Calculated properties

compound	system	theory	remark	result
β-Si3N4(0001) surface with 6.0 NH2/nm² and 6.0 NH/nm²	reaction N-Zr(NH2)(NMe2)2* + NH3 → N-Zr(NH2)2(NMe2)* + HNMe2 (co-reactant's ligand exchange; following N-H* + Zr(NMe2)4 → N-Zr(NMe2)3* + HNMe2 and then N-Zr(NMe2)3* + NH3 → N-Zr(NH2)(NMe2)2* + HNMe2; the grafted Zr is bonded to one NH and one NH2 of the surface), simulation box cross-sectional area: 1.50 nm2	transition-state theory on RPBE//r²SCAN+rVV10	r2SCAN+rVV10 missed its lab check on barriers	log10 of the rate constant of crossing the barrier in s⁻¹ (from the adsorbed state, 300 °C) 7.3
silanol-terminated SiO2(101) in the α-cristobalite structure, αOH = 4.9 OH/nm² (single silanols only)	reaction O-BMe2* + O3 → O-BMe(OOOMe)* (oxidant's insertion; following O-H* + BMe3 → O-BMe2* + CH4; the grafted B is bonded to one O of the surface), slab model with a 1.63 nm² lateral cell	transition-state theory on rev-vdW-DF2//r²SCAN+rVV10	not checked against measurements; a barrierless path may exist; a lower path may exist; one determinant describes ozone poorly; other bonds change too	log10 of the rate constant of crossing the barrier in s⁻¹ (from the adsorbed state, 300 °C) 9.8; log10 of the rate constant of crossing the barrier in s⁻¹ (from the adsorbed state, 400 °C) 10.0